{"compound": "ZnAl2SnN4 (zinc aluminum tin nitride)", "space_group": "I-4, tetragonal", "method": "r2SCAN meta-GGA", "shear modulus [GPa]": 99, "E-modulus [GPa]": 252}